Calculated properties

At the DFT-HSE06 level, MoB2O6 in No. 31 shows an E_f of -2.2 eV per atom.
According to DFT-r2SCAN, thallium metaborate (TlBO2) in No. 148 has an E_f of -1.9 eV per atom.
At the r2SCAN+U level, La2Cu2O5 in No. 55 shows an E_f of -2.5 eV per atom.
At the rev-vdW-DF2 level, ScInSe3 in No. 36 shows an E_f of -1.1 eV per atom.
According to DFT-r2SCAN, LaO(NO3) in R32 has an E_f of -1.8 eV per atom.
At the DFT-r2SCAN level, lutetium scandate (LuScO3) in No. 185 shows an E_f of -3.8 eV per atom.
According to DFT-r2SCAN, Mg5Nb4O15 in No. 1 has an E_f of -2.9 eV per atom.
According to DFT-r2SCAN, YHf2Zr10C8O8 in C2/m has an E_f of -2.1 eV per atom.